First-principles data

- *COOH → *COH + *O over Ru(0001): harmonic transition-state theory on optB88-vdW//rev-vdW-DF2 (remark: the same calculation in rev-vdW-DF2 missed its lab check on barriers) log10 of the forward rate coefficient in s⁻¹ at 200 °C 0.9, log10 of the forward rate coefficient in s⁻¹ at 300 °C 3.0, log10 of the forward rate coefficient in s⁻¹ at 400 °C 4.5, common logarithm of the rate constant of the back reaction in s⁻¹ per site, at 300 °C and unit coverages -4.3
- reaction Mo((CH3)3CN)2(N(CH3)2)2* → Mo((CH3)3CN)(N(CH3)2)2* + (CH3)3CN* on Mo(110) precovered with 9.1 NH per nm², surface cell area 1.75 nm²: harmonic transition-state theory on RPBE//rev-vdW-DF2 (remark: it may split as it lands; the layer rearranges into a higher form than its reference, and a lower one may exist; may be too fast, as any rise to the separated fragments isn't counted; the reactant is unbound in this method, so this means little) log10 of the forward rate coefficient in s⁻¹ at 200 °C -46.0, log10 of the forward rate coefficient in s⁻¹ at 300 °C -37.0, log10 of the forward rate coefficient in s⁻¹ at 400 °C -30.7